First-principles data

a free-standing (101) film of 5 cation layers cut from tetragonal (P42/nmc) ZrO2 (indexed on a 3.6 × 3.6 × 5.2 Å cell, with 3 NH3 taken up on each face per 45 Å² cell) was studied in r2SCAN+rVV10 (remark: not checked against measurements; it may have no barrier to the lower form; only metastable), where its average bond length of surface NH2 bonded to 1 metal atom equals 2.19 Å, its mean Bader charge of surface μ_1-NH2 equals -0.65 e, its average bond length of surface NH3 bonded to 1 metal atom equals 2.44 Å, its mean Bader charge of surface μ_1-NH3 equals 0.04 e, its mean d(M–O_2c) at the surface equals 2.02 Å and its mean QTAIM charge of surface O with 2 nearest-neighbour cations equals -1.30 e.
Within r2SCAN+rVV10, an unsupported (-101) nanosheet comprising 8 cationic layers of m-HfO2 (P21/c) (with 1 NH3 taken up on each face per 35 Å² cell) (remark: not checked against measurements; sensitive to the arrangement of H) is found to have an average bond length of NH2 bonded to 1 cation on the surface with the higher vacuum level of 2.05 Å, an average partial charge (Bader) on NH2 attached to 1 cation on the face where the vacuum level is higher of -0.60 e, an average M–O_3c bond length at the higher-vacuum-level surface of 2.09 Å, an average partial charge (Bader) of O with cation coordination number 3 at the higher-vacuum-level termination of -1.31 e, a mean d(cation–OH) for OH bonded to 2 cations on the face with higher E_vac of 2.19 Å and a ⟨q_Bader⟩ for OH coordinated by 2 cations on the higher-E_vac surface of -0.68 e.